Calculated properties

Ti$_{6}$CoSe$_{2}$ (P$\bar{6}$2m); r2SCAN; imaginary part of the dielectric constant due to interband transitions at 3 eV: 18; imaginary part of the dielectric constant due to interband transitions at 5 eV: 7.5
La$_{2}$PdPt (R$\bar{3}$m); r2SCAN; imaginary part of the dielectric constant due to interband transitions at 3 eV: 12; imaginary part of the dielectric constant due to interband transitions at 5 eV: 6.3
Mg$_{2}$RuZn$_{3}$ (R$\bar{3}$m); r2SCAN; imaginary part of the dielectric constant due to interband transitions at 3 eV: 19; imaginary part of the dielectric constant due to interband transitions at 5 eV: 8.1
NbTe3 (Cmcm); r2SCAN+rVV10; imaginary part of the dielectric constant due to interband transitions at 0.5 eV: 11; imaginary part of the dielectric constant due to interband transitions at 0.75 eV: 13; imaginary part of the dielectric constant due to interband transitions at 1 eV: 16; imaginary part of the dielectric constant due to interband transitions at 1.25 eV: 14; imaginary part of the dielectric constant due to interband transitions at 1.5 eV: 15; imaginary part of the dielectric constant due to interband transitions at 2 eV: 18
NbIn (P21/m); r2SCAN; imaginary part of the dielectric constant due to interband transitions at 3 eV: 20; imaginary part of the dielectric constant due to interband transitions at 5 eV: 12
Mg$_{3}$Pd (P6$_{3}$/mmc); r2SCAN; imaginary part of the dielectric constant due to interband transitions at 3 eV: 6.7; imaginary part of the dielectric constant due to interband transitions at 5 eV: 2.2
La3Ni3Ir (Cmcm); r2SCAN; imaginary part of the dielectric constant due to interband transitions at 0.5 eV: 65; imaginary part of the dielectric constant due to interband transitions at 0.75 eV: 48; imaginary part of the dielectric constant due to interband transitions at 1 eV: 34; imaginary part of the dielectric constant due to interband transitions at 1.25 eV: 32; imaginary part of the dielectric constant due to interband transitions at 1.5 eV: 26; imaginary part of the dielectric constant due to interband transitions at 2 eV: 25
Mg3Pt2Au (P4/mmm); r2SCAN; imaginary part of the dielectric constant due to interband transitions at 0.5 eV: 117; imaginary part of the dielectric constant due to interband transitions at 0.75 eV: 53; imaginary part of the dielectric constant due to interband transitions at 1 eV: 34; imaginary part of the dielectric constant due to interband transitions at 1.25 eV: 21; imaginary part of the dielectric constant due to interband transitions at 1.5 eV: 17; imaginary part of the dielectric constant due to interband transitions at 2 eV: 14
La2Ir7Al12 (P-6); r2SCAN; imaginary part of the dielectric constant due to interband transitions at 0.5 eV: 29; imaginary part of the dielectric constant due to interband transitions at 0.75 eV: 24; imaginary part of the dielectric constant due to interband transitions at 1 eV: 18; imaginary part of the dielectric constant due to interband transitions at 1.25 eV: 27; imaginary part of the dielectric constant due to interband transitions at 1.5 eV: 24; imaginary part of the dielectric constant due to interband transitions at 2 eV: 18
Y$_{6}$Zn$_{23}$P (Fm$\bar{3}$m); r2SCAN; imaginary part of the dielectric constant due to interband transitions at 0.5 eV: 72; imaginary part of the dielectric constant due to interband transitions at 0.75 eV: 44; imaginary part of the dielectric constant due to interband transitions at 1 eV: 51; imaginary part of the dielectric constant due to interband transitions at 1.25 eV: 43; imaginary part of the dielectric constant due to interband transitions at 1.5 eV: 28; imaginary part of the dielectric constant due to interband transitions at 2 eV: 26
La$_{4}$PS$_{3}$ (I4/mmm); r2SCAN+rVV10; imaginary part of the dielectric constant due to interband transitions at 0.5 eV: 6.5; imaginary part of the dielectric constant due to interband transitions at 0.75 eV: 1.6; imaginary part of the dielectric constant due to interband transitions at 1 eV: 1.0; imaginary part of the dielectric constant due to interband transitions at 1.25 eV: 0.95; imaginary part of the dielectric constant due to interband transitions at 1.5 eV: 0.82; imaginary part of the dielectric constant due to interband transitions at 2 eV: 1.2
PdPt6Al (P4/mmm); r2SCAN; imaginary part of the dielectric constant due to interband transitions at 3 eV: 12; imaginary part of the dielectric constant due to interband transitions at 5 eV: 4.9
Cu$_{2}$Au$_{2}$Si (Fmm2); r2SCAN; imaginary part of the dielectric constant due to interband transitions at 0.5 eV: 17; imaginary part of the dielectric constant due to interband transitions at 0.75 eV: 18; imaginary part of the dielectric constant due to interband transitions at 1 eV: 31; imaginary part of the dielectric constant due to interband transitions at 1.25 eV: 34; imaginary part of the dielectric constant due to interband transitions at 1.5 eV: 32; imaginary part of the dielectric constant due to interband transitions at 2 eV: 30
Sr$_{2}$Ag$_{3}$Al$_{5}$ (Ibam); r2SCAN; imaginary part of the dielectric constant due to interband transitions at 3 eV: 11; imaginary part of the dielectric constant due to interband transitions at 5 eV: 3.9
La$_{3}$Cu$_{4}$Zn$_{4}$ (Immm); r2SCAN; imaginary part of the dielectric constant due to interband transitions at 3 eV: 6.8; imaginary part of the dielectric constant due to interband transitions at 5 eV: 5.4
Y$_{4}$ScAg$_{5}$ (P4/mmm); r2SCAN; imaginary part of the dielectric constant due to interband transitions at 0.5 eV: 64; imaginary part of the dielectric constant due to interband transitions at 0.75 eV: 52; imaginary part of the dielectric constant due to interband transitions at 1 eV: 19; imaginary part of the dielectric constant due to interband transitions at 1.25 eV: 9.5; imaginary part of the dielectric constant due to interband transitions at 1.5 eV: 6.7; imaginary part of the dielectric constant due to interband transitions at 2 eV: 6.0